{"compound": "Si0.5Ge0.5(100)-(2×1), with one F on each dimer atom", "system": "etch step F2(g) → F (on a further Ge) + F (on its neighbour Ge and a further Ge), with the surface's Ge-Ge parted (the first reaction of F2 near the Si-Ge back bond of (*Ge)2SiF2; once the site has reacted with 1 F2), near the site: one Ge atom starts bonded to Si at 2.37, Ge at 2.43, Ge at 2.44, Ge at 2.44 Å, 1.22 nm² cell", "method": "transition-state theory on RPBE//r2SCAN+rVV10", "remark": "r2SCAN+rVV10 missed its lab check on barriers; another bond may react more easily; one random arrangement of the alloy", "log10 r (r in s⁻¹ per free site) from the gas phase at 1 Torr, 25 °C": -2.1, "log10 r (r in s⁻¹ per free site) from the gas phase at 1 Torr, 250 °C": 0.3, "log10 r (r in s⁻¹ per free site) from the gas phase at 1 Torr, 600 °C": 1.7}
{"compound": "CH3OH* → CH2OH* + H* on Ru(0001) precovered with 5.9 O/nm²", "system": "A = 1.02 nm²", "method": "harmonic transition-state theory on r2SCAN+rVV10//rev-vdW-DF2", "remark": "the same calculation in rev-vdW-DF2 missed its lab check on clean surfaces' barriers; the barrier may be too high, as the path starts above the reactants' lowest state", "log10(k1/s⁻¹), forward step, T = 200 °C": 2.1, "log10(k1/s⁻¹), forward step, T = 300 °C": 3.9, "log10(k1/s⁻¹), forward step, T = 400 °C": 5.1, "lg(k_rev/s⁻¹) at 300 °C, site-normalised, unit coverages": 8.2}
{"compound": "IrSi", "space_group": "Pnma, no. 62", "system": "Os dissolved, Δμi ≤ 0 and vacancy E_f ≥ 0 as the only bounds on the rich limits, no limits from other compounds", "method": "RPBE on r2SCAN geometries", "remark": "not checked against measurements", "equilibrium activation energy for diffusion by the interstitial mechanism, relative to its most stable site (Ir-rich limit) [eV]": 3.72, "equilibrium activation energy for diffusion by the interstitial mechanism, relative to its most stable site (Si-rich limit) [eV]": 5.04}
{"compound": "fluorinated anatase TiO2(101) surface holding 5.2 bridging and 5.2 terminal F per nm²", "system": "surface Ti atom (bonded to 5 O, and to O of the adsorbate; 2.6 Å below the adsorbate-free surface's top heavy atom) beside reacted MoO2Cl2 (turned into Cl2FMoO2 (with F from the slab, on F and Ti)), 0.86 nm⁻² coverage", "method": "PBEsol ΔSCF on r2SCAN+rVV10 geometries", "remark": "its lab check passed, but had no case like this; its calibration, in a metal, may not carry over; other products may be lower; functionals disagree widely; less sure for a transition metal in a compound", "EB(Ti 2p3/2) (adsorbate-free surface E_vac = 0, calibrated to one experimental line) [eV]": 464.68}
{"compound": "the aqueous equilibrium [Ti(C5H7O2)(OH)3(H2O)] + C5H8O2 ⇌ [TiO(C5H7O2)2(H2O)] + 2 H2O", "system": "ligand, in any protonation state: acetylacetonate", "method": "PBE0-D3(BJ)/SMD//B3LYP-D4 with 12 explicit outer waters", "remark": "not checked against measurements, and ωB97M-V/SMD's mean absolute error on binding constants is 2.5 log units", "log_10 K (25 °C)": 5.7}
{"compound": "amorphous In-Ga-Zn oxide (In:Ga:Zn = 4:1:1)", "system": "O atom (bonded to 3 In; 2.83 Å from the defect) at an O vacancy (charge 0; the missing O was bonded to 2 In and 1 Ga; nearest metals In at 1.3 Å, In at 1.9 Å, Ga at 2.6 Å, Zn at 3.1 Å and In at 3.9 Å)", "method": "LAK on r2SCAN geometries", "remark": "such values missed their lab check; a learned potential made the glass", "NQCC C_Q for ¹⁷O [MHz]": 4.38}
{"compound": "a-In-Zn-O (cation ratio In:Zn = 2:1)", "system": "Zn atom (bonded to 4 O; 3.77 Å from the defect) at interstitial H (charge +1; as a hydroxyl; nearest metals In at 2.6 Å, In at 2.7 Å, In at 2.7 Å, Zn at 2.8 Å and In at 2.9 Å)", "method": "LAK on r2SCAN geometries", "remark": "such values missed their lab check; a learned potential made the glass; includes a lasting rearrangement of the glass", "⁶⁷Zn NQCC (C_Q) [MHz]": 36.2}
{"compound": "amorphous InGaZnO4 with 6.9 OH per nm²", "system": "band of the O-H stretch of OH bonded to two Zn (one mode per cell) at the reacting site before the step O-H* + O-ZnEt* → (O)2Zn* + C2H6 (earlier: ZnEt2 binds at O-H and loses Et as C2H6), 1.2 nm² cell", "method": "GGA-PBEsol", "remark": "one small patch, and a learned potential made the glass", "mean bond distance of the stretching bonds [angstrom]": 0.976}
{"compound": "α-cristobalite SiO2(101) with 4.9 single silanols per nm²", "system": "band of the rock of CH3 bonded to N (mixed with the antisymmetric deformation of CH3 bonded to N; Si-N stretch of N bonded to two C and Si; the highest in wavenumber of 4 such; one mode per cell) at the reacting site after the step Hf-O-H* + SiH(NMe2)3 → Hf-O-SiH(NMe2)2* + HNMe2 (earlier: HfCl4 binds at O-H and loses Cl as HCl, then H2O replaces the grafted group's Cl with OH, releasing HCl (three times)), 1.6 nm² cell", "method": "r2SCAN+rVV10", "remark": "such values missed their lab check in r2SCAN+rVV10; the product may have lower forms", "harmonic vibrational wavenumber ν̃ [cm⁻¹]": 1333, "harmonic wavenumber ν̃ of the deuterated analogue (D instead of H) [cm⁻¹]": 1266}
{"compound": "the reaction N2O* → NO* + N* on Rh(111) precovered with 9.9 O per nm²", "system": "1.01 nm² cell", "method": "harmonic transition-state theory on r2SCAN+rVV10//rev-vdW-DF2", "remark": "the same calculation in rev-vdW-DF2 missed its lab check on clean surfaces' barriers; the barrier may be far too high, as the path may not begin at the reactant's lowest pose; the layer rearranges into a higher form than its reference, and a lower one may exist; the search may have missed a lower arrangement of the layer; the saddle is mainly another motion than the bond's breaking; the slab's lower magnetic state isn't used", "log10(k1/s⁻¹), forward step, T = 200 °C": -5.1, "log10(k1/s⁻¹), forward step, T = 300 °C": -2.3, "log10(k1/s⁻¹), forward step, T = 400 °C": -0.4, "log10 γ (reaction probability per gas-phase collision with the surface, no blocking by the layer, 300 °C)": -14.1}
{"compound": "Nb2N", "space_group": "P-31m", "system": "Be migration by the vacancy mechanism, on Nb's site, paired with a vacancy of Nb", "method": "optB86b-vdW on r2SCAN geometries", "remark": "not checked against measurements; activation energies built on it missed their lab check", "activation energy for migration within the (001) plane [eV]": 2.51, "upper-bound activation energy for migration in three dimensions [eV]": 2.99, "maximum saddle-point energy of the dopant-moving jumps, with the lowest dopant–vacancy pair as zero [eV]": 2.51}
{"compound": "zirconium substituting for aluminum near the interface of amorphous ZrO2 on amorphous Al2O3", "system": "0.8 Å into the amorphous Al2O3 from interface 1, at a site bonded to 5 O, Fermi level at the VBM of amorphous ZrO2, against hcp Zr and fcc Al", "method": "HISS", "remark": "one site in one model; includes a wider rearrangement of the stack; not converged with the cell's size; a hybrid's energy for a metal is a doubtful reference; not checked against measurements", "ΔHf (q = +1) [eV]": -4.04, "ΔHf (q = 0) [eV]": 0.79, "ΔHf (q = -1) [eV]": 6.00}
{"compound": "baddeleyite-type HfO2", "system": "defect pair of Si incorporated on the Hf sublattice and W incorporated on the Hf sublattice, N↑ − N↓ equivalent to 2 μB at q = -2 and 1 μB at q = -3, higher-lying local minimum at q = -2", "method": "DD-r2SCAN", "remark": "the pair isn't bound at some charges", "(2-/3-) triple acceptor level above the valence band [eV]": 5.95, "(2-/3-) triple acceptor level below the conduction band [eV]": 0.63}
{"compound": "tetragonal MoSi2(110) surface (Mo/Si-terminated) containing one Mg-on-Mo point defect 0.1 Å deep", "method": "r2SCAN+rVV10 on rescaled rev-vdW-DF2 geometries", "remark": "the same calculation in rev-vdW-DF2 missed its lab check on pure metals", "formation energy of substitutional Mg on the Mo site (referenced to the elemental solids) [eV]": 0.76, "energy change on moving the impurity to this site from an equivalent site 4.6 Å below the surface [eV]": -2.71}
{"compound": "gas-phase silylation reaction WOF4 + SiHCl3 → WO(SiCl3)F3 + HF", "method": "PBE0-D3(BJ)//ωB97X-D3(BJ) (ωB97X-V for some structures)", "remark": "not checked against measurements", "298 K activation enthalpy for the singlet channel measured from the separated-reactant asymptote [kJ mol⁻¹]": 190.2}
{"compound": "vacancy of Pt beside an adatom of H in free-standing monolayer 1T-PtSe2", "method": "r2SCAN+rVV10", "lowest-energy charge state for a mid-gap Fermi level [e]": 0.00}